{"compound": "Ta₃Ru₄Cu", "space_group": "#47", "system": "+4.5% strain along the [001] axis, no transverse cell relaxation", "method": "PBEsol", "density of states within about 0.2 eV of the Fermi level [states/eV per atom]": 0.345, "energy relative to the unstrained cell [meV/atom]": 32.17, "uniaxial stress, positive in tension [GPa]": 14.90}
{"compound": "HfNbTi2N2", "space_group": "Pm", "method": "HSE06", "density of states within about 0.2 eV of the Fermi level [states/eV per atom]": 0.336}
{"compound": "LaAl₂Si₂", "space_group": "#164", "system": "in the MgAl₂Si₂ lattice", "method": "r2SCAN-L", "density of states within about 0.2 eV of the Fermi level [states/eV per atom]": 0.338}
{"compound": "ScTiAg", "space_group": "#129", "method": "PBEsol+SOC", "density of states within about 0.2 eV of the Fermi level [states/eV per atom]": 1.056}